Calculated properties

Crystal	Space group	Theory	Remark	Result
LaMnAlO4	P3	r2SCAN+U	the magnetic order is undecided	largest atomic moment 4.18 μB; magnetisation 0.08 T; lead of parallel spins over the best other order -78 meV per magnetic atom
Co$_{12}$Mn$_{2}$P$_{7}$	R$\bar{3}$	r²SCAN	the magnetic order is undecided	largest atomic moment 2.82 μB; magnetisation 0.00 T; size of the spin polarisation at Fermi level 0.00 %; lead of parallel spins over the best other order -3 meV per magnetic atom
FeScGeTe	P3m1	r²SCAN	-	largest atomic moment 2.89 μB; magnetisation 0.00 T; size of the spin polarisation at Fermi level 0.00 %; lead of parallel spins over the best other order -157 meV per magnetic atom
Cr$_{9}$Hf	P4/mmm	r2SCAN+rVV10	-	largest atomic moment 2.56 μB; magnetisation 0.16 T; size of the spin polarisation at Fermi level 51 %
copper stannate (CuSnO$_{3}$)	Ibca	r2SCAN+U	-	largest atomic moment 0.72 μB; magnetisation 0.00 T; lead of parallel spins over the best other order -5 meV per magnetic atom
ReUO$_{6}$	Pc	r2SCAN+rVV10	-	largest atomic moment 0.83 μB; magnetisation 0.00 T; lead of parallel spins over the best other order -10 meV per magnetic atom
LaVMn2	R-3m	r²SCAN	-	largest atomic moment 3.53 μB; magnetisation 0.53 T; size of the spin polarisation at Fermi level 26 %
Mg$_{2}$CuO$_{3}$	Immm	r2SCAN+U	-	largest atomic moment 0.68 μB; magnetisation 0.00 T; lead of parallel spins over the best other order -113 meV per magnetic atom